First-principles data

| formula | space group | case | functional | remark | result |
|---|---|---|---|---|---|
| 4H-SiC | P6₃mc | Ti_Si-Be_Si associate, 4H polytype, charge 0, spin 1, on the hexagonal site of Si and the quasi-cubic site of Si, about Cs symmetry, nucleus: Ti with 4 C at 1.99 to 2.06 Å, part of the defect, 4.33 Å from the atom with the most spin | HSE06 | - | ∫(ρ↑ − ρ↓) dV over the atom's Voronoi cell 0.101 electrons; s-projected spin magnetization within the atom's PAW sphere 0.003 electrons; p-projected spin magnetization within the atom's PAW sphere 0.011 electrons; d-projected spin magnetization within the atom's PAW sphere 0.093 electrons |
| diamond cubic Si | - | point defect Reᵢ, charge 0, spin 1/2, about D2 symmetry, nucleus: Si with 4 Si at 2.35 to 2.36 Å, 4.5 Å from the atom with the most spin, mean of 4 alike, the higher in axial coupling's size of 2 such | HSE06 | - | ∫(ρ↑ − ρ↓) dV over the atom's Voronoi cell 0.007 electrons; s-projected spin magnetization within the atom's PAW sphere 0.003 electrons; p-projected spin magnetization within the atom's PAW sphere 0.002 electrons |
| zircon-type HfSiO₄ | - | point defect Co_Hf, charge -3, spin 1, about C2v symmetry, nucleus: Hf with 8 O at 2.00 to 2.36 Å, 3.4 Å from the atom with the most spin, mean of 2 alike | HSE06 | - | ∫(ρ↑ − ρ↓) dV over the atom's Voronoi cell -0.005 electrons; d-projected spin magnetization within the atom's PAW sphere -0.005 electrons |
| zinc blende InP | - | v_In-O_P associate, charge -1, spin 1/2, about Cs symmetry, nucleus: In with 4 P at 2.55 to 2.57 Å, 2.55 Å from the atom with the most spin | r2SCAN on HSE06 geometries | - | ∫(ρ↑ − ρ↓) dV over the atom's Voronoi cell -0.001 electrons |
| monoclinic HfO2 | P21/c | Ba on Hf's site next to Ba on Hf's site, charge -1, spin 1/2, about C1 symmetry, nucleus: Hf with 7 O at 2.03 to 2.23 Å, 6.57 Å from the atom with the most spin | HSE06 | this charge is never the stable one | ∫(ρ↑ − ρ↓) dV over the atom's Voronoi cell 0.000 electrons |
| HfZrO4 | Pc | Y on Hf's site, polar orthorhombic phase, Hf and Zr in alternate (001) planes, charge 0, spin 1/2, about C1 symmetry, nucleus: Hf with 7 O at 2.02 to 2.22 Å, 2.21 Å from the atom with the most spin | r2SCAN on HSE06 geometries | a lower, rearranged state exists; the defect's images may have set the spin's place | ∫(ρ↑ − ρ↓) dV over the atom's Voronoi cell -0.015 electrons |
| α-quartz SiO₂ | - | Sn_Si-Ga_Si associate, charge 0, spin 1/2, about C1 symmetry, nucleus: Si with 4 O at 1.60 to 1.62 Å, 4.68 Å from the atom with the most spin | HSE06 | - | ∫(ρ↑ − ρ↓) dV over the atom's Voronoi cell 0.000 electrons |
| sapphire (Al₂O₃) | - | Y_Al-Y_Al associate, charge +1, spin 1/2, about C1 symmetry, nucleus: Y with 9 O at 2.03 to 2.88 Å, part of the defect, 2.51 Å from the atom with the most spin | HSE06 | - | ∫(ρ↑ − ρ↓) dV over the atom's Voronoi cell -0.005 electrons; s-projected spin magnetization within the atom's PAW sphere -0.002 electrons; d-projected spin magnetization within the atom's PAW sphere -0.008 electrons; f component of the site's PAW-sphere spin magnetisation 0.001 electrons |
| hexagonal La2O3 | P-3m1 | Al on La's site next to N on O's site, charge +2, spin 1/2, on the O site with 4 La at a mean 2.39 Å, about C1 symmetry, nucleus: La with 6 O at 2.31 to 2.70 Å and 1 N at 2.65 Å, 2.65 Å from the atom with the most spin | r2SCAN on HSE06 geometries | - | ∫(ρ↑ − ρ↓) dV over the atom's Voronoi cell 0.002 electrons |
| diamond-cubic Ge | Fd-3m | v_Ge-Ga_Ge associate, at the measured lattice, charge -2, spin 1/2, about Cs symmetry, nucleus: Ge with 4 Ge at 2.45 to 2.51 Å, 4.47 Å from the atom with the most spin, mean of 2 alike | PBEsol on HSE06 geometries | probably depends on the cell's size; sensitive to the k-mesh | ∫(ρ↑ − ρ↓) dV over the atom's Voronoi cell 0.012 electrons |
| sinoite (Si₂N₂O) | - | P_Si-B_Si associate, charge +1, spin 1/2, about C1 symmetry, nucleus: Si with 1 O at 1.60 Å and 3 N at 1.70 to 1.81 Å, 1.81 Å from the atom with the most spin | r2SCAN on HSE06 geometries | not fully relaxed | ∫(ρ↑ − ρ↓) dV over the atom's Voronoi cell -0.006 electrons |
| cubic Y₂O₃ | Ia-3 | Oᵢ-Hf_Y associate, charge 0, spin 1/2, on the Y site with 6 O at a mean 2.28 Å, about C1 symmetry, nucleus: Y with 7 O at 2.24 to 2.49 Å, 2.29 Å from the atom with the most spin | HSE06 | this charge is never the stable one | ∫(ρ↑ − ρ↓) dV over the atom's Voronoi cell -0.006 electrons; s-projected spin magnetization within the atom's PAW sphere -0.002 electrons; p-projected spin magnetization within the atom's PAW sphere -0.003 electrons; d-projected spin magnetization within the atom's PAW sphere -0.006 electrons; f component of the site's PAW-sphere spin magnetisation 0.001 electrons |
| monoclinic ZrO₂ | - | v_O-Ga_Zr associate, charge -2, spin 1/2, on the O site with 3 Zr at a mean 2.09 Å, about C1 symmetry, nucleus: Zr with 7 O at 2.05 to 2.28 Å, 3.38 Å from the atom with the most spin | PBEsol on HSE06 geometries | - | ∫(ρ↑ − ρ↓) dV over the atom's Voronoi cell 0.060 electrons |
| rutile (TiO₂) | - | point defect Mo_Ti, charge +1, spin 1/2, about Cs symmetry, nucleus: Ti with 6 O at 1.93 to 2.01 Å, 3.61 Å from the atom with the most spin, mean of 2 alike | PBEsol on HSE06 geometries | its structure isn't quite that of the measured centre | ∫(ρ↑ − ρ↓) dV over the atom's Voronoi cell 0.020 electrons |
| zinc blende GaP | - | v_Ga-Si_Ga associate, charge +1, spin 3/2, about Cs symmetry, nucleus: P with 1 Si at 2.26 Å and 2 Ga at 2.40 Å, 3.87 Å from the atom with the most spin | DD-PBE0 on HSE06 geometries | the ground state is unsure | ∫(ρ↑ − ρ↓) dV over the atom's Voronoi cell 0.267 electrons |
| wurtzite AlN | - | v_Al-Be_Al associate, charge -1, spin 3/2, about Cs symmetry, nucleus: Al with 4 N at 1.87 to 1.91 Å, 1.87 Å from the atom with the most spin, mean of 2 alike | HSE06 | a state with opposed spins is lower; the ground state is unsure | ∫(ρ↑ − ρ↓) dV over the atom's Voronoi cell 0.001 electrons; s-projected spin magnetization within the atom's PAW sphere -0.003 electrons; p-projected spin magnetization within the atom's PAW sphere -0.005 electrons; d-projected spin magnetization within the atom's PAW sphere 0.004 electrons |